Simulation summary

compound & system & theory & remark & log10 of the rate constant from the adsorbed state in s⁻¹ at 250 °C \\
\hline
bare Ru(0001) & reaction Ru(tmm)(CO)3 → Ru(tmm)(CO)2* + CO* (Ru(tmm)(CO)3 = tricarbonyl(trimethylenemethane)ruthenium) at a full inhibitor layer of isopropanol (bound by iPrOH → C3H7O* + ½ H2; 3.8 per nm²), 1.57 nm² cell, gas at 10 Pa & transition-state theory on rev-vdW-DF2//r²SCAN+rVV10 & not checked against measurements; from a constrained structure, not a true saddle; the inhibitors move aside, over an unknown barrier; the rate leaves out the wait in a deeper state, so may be far too fast; the top may be a constrained point on the way into the layer; with estimated vibrations & -0.2 \\
Mo(110) (clean surface) & reaction [C2H5O]* + Mo(PhEt)2 → [C2H5O]Mo(PhEt)* + PhEt (Mo(PhEt)2 = bis(ethylbenzene)molybdenum) at a full inhibitor layer of ethanol (bound by EtOH → C2H5O* + ½ H2; 5.9 per nm²), less one molecule per cell,, 1.54 nm² cell, gas at 10 Pa & transition-state theory on rev-vdW-DF2//r²SCAN+rVV10 & not checked against measurements; from a constrained structure, not a true saddle; the reference layer relaxed to a lower form; with estimated vibrations & -11.6 \\
Cu(111) (clean surface) & reaction HfCp(NMe2)3 → Hf(C5H5)(NMe2)2* + NMe2* (HfCp(NMe2)3 = (cyclopentadienyl)tris(dimethylamido)hafnium) at a full inhibitor layer of ethanol (bound by EtOH → C2H5O* + ½ H2; 4.7 per nm²), 1.48 nm² cell, gas at 10 Pa & transition-state theory on rev-vdW-DF2//r²SCAN+rVV10 & not checked against measurements; a surface atom is drawn up, over an unknown barrier; an unconfirmed saddle; includes a rearrangement of the surface; the inhibitors move aside, over an unknown barrier; with estimated vibrations & -2.0 \\
model SiOCH: methylated a-SiO₂, 2.8 Si-CH₃ nm⁻², 1.4 OH nm⁻² & reaction RuCpEt(CO)2 → Ru(C5H5)Et(CO)* + CO (RuCpEt(CO)2 = dicarbonyl(cyclopentadienyl)(ethyl)ruthenium) at a full inhibitor layer of (dimethylamino)trimethylsilane (bound by SiMe3(NMe2) + H* → SiC3H9* + C2H7N; 0.7 per nm²), 1.45 nm² cell, gas at 10 Pa & transition-state theory on optB88-vdW//r²SCAN+rVV10 & not checked against measurements; an unconfirmed saddle; one patch of a glass that a learned potential made; the slab may have a lower form; with estimated vibrations & -9.0 \\